formula & symmetry & system & theory & remark & result \\
\hline
non-crystalline Si₃N₄ with 4.3 surface NH₂ and 4.3 surface NH per square nanometer & - & reaction [C2H3O2]* + MoCl5 → Cl* + [C2H3O2]MoCl4 at a full inhibitor layer of acetic acid (bound by AcOH + NH2* → C2H3O2* + NH3; 4.3 per nm²), less one molecule per cell,, 1.16 nm² cell, gas at 10 Pa & transition-state theory on rev-vdW-DF2//r²SCAN+rVV10 & not checked against measurements; its edge-sharing tetrahedra may be unusually reactive; one patch of a glass that a learned potential made; the slab has a lower form; with estimated vibrations & log10(k/s⁻¹) from the adsorbed state at 400 °C -2.9 \\
PH3 adsorbed on hydroxylated hexagonal La2O3(0001), with 10.0 OH per nm² & - & coverage 0.83 per nm², intact & r²SCAN+rVV10 & one of several forms of this termination; the surface is metastable, as it has a lower form; a bond of the surface opens & Q_Bader(adsorbate), net 0.00 e; adsorption-induced vacuum level shift 0.11 eV \\
chlorine substituted for titanium at the (113) twin boundary in C54-structured TiSi₂ & - & one solute atom per 0.72 nm², with a the shortest axis and c the longest & RPBE & not checked against measurements; the solute relaxes over 1 Å off that site & min E_seg vs. substitutional solute in bulk TiSi₂ (E_seg < 0: segregation favored) -2.82 eV \\
(010) 180° DW in polar Pca21-phase HfO₂ & - & with the tetragonal pattern reversed and the polar layers in register, which is locally Pbca & RPA@r²SCAN on r²SCAN+rVV10 geometries & not checked against measurements; in a short cell, with convergence untested & domain wall energy density -41 mJ/m²; domain-wall migration barrier for a one-step shift of the whole wall, with O staying in its cation tetrahedron 578.0 mJ/m² \\
clean Mo(110) surface & - & reaction MoCp2H2 → MoH(C5H5)2* + H* (MoCp2H2 = bis(cyclopentadienyl)dihydridomolybdenum) at a full inhibitor layer of bis(dimethylamino)dimethylsilane (bound by SiMe2(NMe2)2 → SiC6H17N2* + ½ H2; 2.0 per nm²), 1.54 nm² cell, gas at 10 Pa & transition-state theory on optB88-vdW//r²SCAN+rVV10 & not checked against measurements; from a constrained structure, not a true saddle; the inhibitors move aside, over an unknown barrier; the top may be a constrained point on the way into the layer; with estimated vibrations & log10(k/s⁻¹) from the adsorbed state at 250 °C -4.2 \\
a-In-Ga-O (cation ratio In:Ga = 2:1) & - & O atom (bonded to 2 In and 2 Ga; 3.17 Å from the defect) at an O vacancy holding two H (charge +2; as one H on metal and a hydroxyl; the missing O was bonded to 4 In; nearest metals In at 2.1 Å, In at 2.2 Å, In at 2.3 Å, In at 2.6 Å and In at 3.6 Å) & r²SCAN & such values missed their lab check; a learned potential made the glass & ¹⁷O NMR quadrupolar coupling parameter C_Q -1.94 MHz; asymmetry parameter η of the electric field gradient tensor 0.41 \\
atomic F adsorbed on α-cristobalite SiO2(101) with 4.9 NH2 per nm² & - & coverage 0.61 per nm² & RPBE-D3//r²SCAN+rVV10 & not checked against measurements; the surface is metastable, as it has a lower form; at best metastable, as a reacted form is lower in r2SCAN+rVV10 & adsorption energy, defined as E(adsorbate/surface) − E(surface) − E(free adsorbate) -1.58 eV; adsorption energy referenced to half a gas-phase F₂ molecule -0.60 eV \\
FSG dielectric (SiOF) with [F] = 7 at.% (Si₃₆F₈O₆₈) & - & reaction Si-O + HF → Si-F + H-O of one molecule with one Si-O bond, at one 1.63 Å bond picked for a low transition state, with the attacked Si bonded to 4 O, and the leaving O to 2 Si at an angle of 132° to the bond, at the transition state & r²SCAN+rVV10 & the glass is a bond-switching model; the highest of 2 saddles & attacked-Si Bader charge 3.28 e; net Bader charge on the departing O -1.56 e; net Bader charge on the reacting molecule's F -0.80 e; Bader charge on the transferred H atom 0.70 e \\
cyclo[C(CH₂CH₃)(O)CCCHCH](ads) → CH₃CH₂C(C)(O)CHCHC(ads) on Rh(211) & - & - & harmonic transition-state theory on optB88-vdW//rev-vdW-DF2 & the same calculation in rev-vdW-DF2 missed its lab check on barriers & log10 of the forward rate coefficient in s⁻¹ at 200 °C 6.8; log10 of the forward rate coefficient in s⁻¹ at 300 °C 7.9; log10 of the forward rate coefficient in s⁻¹ at 400 °C 8.7; log10 of the reverse rate coefficient in s⁻¹ at 300 °C 2.6 \\
single Cd impurity in carbon-doped silicon oxide (SiCOH) with 25% CH₂ bridging & - & charge 0, mean over cells' lowest sites & r²SCAN & not checked against measurements; the glass is a bond-switching model & insertion energy relative to bulk Cd 0.95 eV; solution energy (atomic Cd reference) -0.12 eV \\
free pair of neutral silicon and hafnium atoms & - & lowest electronic state found, relative to the separate atoms & scalar-relativistic r²SCAN & not checked against measurements & energy relative to the separated atoms at R = 0.6 Å 780.9 eV; energy relative to the separated atoms at R = 0.7 Å 457.5 eV; energy relative to the separated atoms at R = 0.8 Å 286.0 eV \\
free-standing slab model of the anatase (I41/amd) TiO₂ (001) surface containing 6 cation layers & - & 2×2 cell, with 1 H2O taken up on each face per 57 Å² cell & one-shot HSE06 on r²SCAN+rVV10 orbitals and geometries & this method missed its lab check; sensitive to the arrangement of H; the k-mesh can miss a band edge & bulk-referenced ionization potential (average of the two surfaces) 7.78 eV \\
gaseous Mo(iPr)F5⁻ & - & doublet, anion of: pentafluoro(isopropyl)molybdenum & ωB97X-D3(BJ) & - & Mo partial atomic charge (Hirshfeld) 0.84 e; Hirshfeld partial charge of the i-Pr group -0.32 e; lowest net atomic charge on F from Hirshfeld population analysis -0.35 e; highest net charge on an individual fluorine atom from Hirshfeld population analysis -0.27 e; Hirshfeld spin population ρ_spin(Mo) 0.83; Hirshfeld spin population on the isopropyl ligand 0.01 \\
Ta & Im-3m, No. 229 & Clᵢ center, under 1 bar each of HCl and H2, if no compound forms & RPBE on rescaled r²SCAN geometries & not checked against measurements & log₁₀ solubility of Cl (Cl/host atomic ratio) at 100 °C -46.2; log₁₀ solubility of Cl (Cl/host atomic ratio) at 400 °C -27.8; log₁₀ solubility of Cl (Cl/host atomic ratio) at 800 °C -19.2 \\
gaseous NbOF & - & name: fluorooxoniobium & PBE0-D3(BJ)//ωB97X-D3(BJ) & the singlet is spin-contaminated, so the true gap is probably about twice this & singlet–triplet electronic energy gap (ES − ET) 0.29 eV \\
free pair of neutral beryllium and carbon atoms & - & lowest electronic state found, relative to the separate atoms & scalar-relativistic ωB97M-V & not checked against measurements & energy relative to the separated atoms at R = 0.25 Å 425.5 eV; energy relative to the separated atoms at R = 0.3 Å 283.9 eV; energy relative to the separated atoms at R = 0.35 Å 196.0 eV; energy relative to the separated atoms at R = 0.4 Å 139.8 eV; energy relative to the separated atoms at R = 0.45 Å 102.8 eV; energy relative to the separated atoms at R = 0.5 Å 77.85 eV \\